r²SCAN+rVV10 predicts that orthorhombic Sr₃CuGe₂ (No. 62) has a formation energy of -0.52 eV atom⁻¹.
DFT (r2SCAN) predicts that orthorhombic HfPtSi (No. 62) has a shear modulus of 111 GPa and an elastic modulus (E) of 281 GPa.
DFT (r2SCAN) predicts that LiLa8Zn7C8 (Cm) has a shear modulus of 12 GPa and an elastic modulus (E) of 35 GPa.
DFT (r2SCAN) gives the tetragonal SrPtSi₃(103) surface (No. 107) a surface energy σ of 1.07 J/m2.
DFT (r2SCAN) gives tetragonal Ti₇WAl₂₄ (No. 123) a volumetric mass density of 3.90 g/cc, a formation energy with respect to competing phases of 1 meV/atom, an atomisation energy per atom of 4.38 eV atom⁻¹ and a D(E_F) of 0.35 per eV per atom.
DFT (r2SCAN) predicts that orthorhombic AuSi (No. 63) has a volumetric mass density of 8.49 g/cc, a formation energy with respect to competing phases of 1 meV/atom, an atomisation energy per atom of 4.06 eV atom⁻¹ and a D(E_F) of 0.04 per eV per atom.
band alignment in G0W0 (on r²SCAN's bands) predicts that the orthorhombic Zn₂PN₃(100) surface (No. 36) has a depth of the G0W0 quasiparticle conduction band edge below the vacuum level of 2.08 eV.
DFT (r2SCAN) gives orthorhombic Ho₂Ir₃Ga₉ (No. 63) a formation energy of -0.74 eV atom⁻¹.